DFT results

With DFT-r2SCAN, we obtain for Tl2TcF6 [P-3m1] a mean net atomic charge of Tl from Bader analysis of 0.92 e, a mean net atomic charge of Tc from Bader analysis of 2.39 e and a mean net atomic charge of F from Bader analysis of -0.71 e. With DFT-r2SCAN, we obtain for Ni7GeSb2 [I4/mmm] a mean net atomic charge of Ni from Bader analysis of -0.09 e, a mean net atomic charge of Ge from Bader analysis of 0.19 e and a mean net atomic charge of Sb from Bader analysis of 0.23 e. Calculations on Sr2CaPt4Zn3 [P-4m2] with DFT-r2SCAN yield a mean net atomic charge of Sr from Bader analysis of 1.43 e, a mean net atomic charge of Ca from Bader analysis of 1.30 e, a mean net atomic charge of Pt from Bader analysis of -1.20 e and a mean net atomic charge of Zn from Bader analysis of 0.21 e. Calculations on ZnGa2Te2Se2 [P1] with r2SCAN+rVV10 yield a mean net atomic charge of Zn from Bader analysis of 0.69 e, a mean net atomic charge of Ga from Bader analysis of 0.88 e, a mean net atomic charge of Te from Bader analysis of -0.48 e and a mean net atomic charge of Se from Bader analysis of -0.75 e. With DFT-r2SCAN, we obtain for SnP4O11 [Cmce] a mean net atomic charge of Sn from Bader analysis of 1.68 e, a mean net atomic charge of P from Bader analysis of 3.86 e and a mean net atomic charge of O from Bader analysis of -1.56 e. With DFT-r2SCAN, we obtain for PuIr4B4 [P42/n] a mean net atomic charge of Pu from Bader analysis of 1.62 e, a mean net atomic charge of Ir from Bader analysis of -0.57 e and a mean net atomic charge of B from Bader analysis of 0.17 e. Calculations on ordered Ga1.5Al0.5O3 [P-1] with DFT-r2SCAN yield a mean net atomic charge of Ga from Bader analysis of 1.97 e, a mean net atomic charge of Al from Bader analysis of 2.59 e and a mean net atomic charge of O from Bader analysis of -1.42 e. With DFT-r2SCAN, we obtain for Rh4Ga21 [Cmce] a mean net atomic charge of Rh from Bader analysis of -1.00 e and a mean net atomic charge of Ga from Bader analysis of 0.19 e. With DFT-r2SCAN, we obtain for Y2Co3Si [R-3m] a mean net atomic charge of Y from Bader analysis of 1.48 e, a mean net atomic charge of Co from Bader analysis of -0.71 e and a mean net atomic charge of Si from Bader analysis of -0.82 e. Calculations on Hf3Cu4Ge2 [P-62m] with DFT-r2SCAN yield a mean net atomic charge of Hf from Bader analysis of 1.53 e, a mean net atomic charge of Cu from Bader analysis of -0.47 e and a mean net atomic charge of Ge from Bader analysis of -1.36 e. With DFT-r2SCAN, we obtain for Mg5Ge2Bi2 [Cmce] a mean net atomic charge of Mg from Bader analysis of 1.55 e, a mean net atomic charge of Ge from Bader analysis of -2.23 e and a mean net atomic charge of Bi from Bader analysis of -1.63 e. With DFT-r2SCAN, we obtain for Y2Ni3Ga5 [Ibam] a mean net atomic charge of Y from Bader analysis of 1.69 e, a mean net atomic charge of Ni from Bader analysis of -0.66 e and a mean net atomic charge of Ga from Bader analysis of -0.28 e.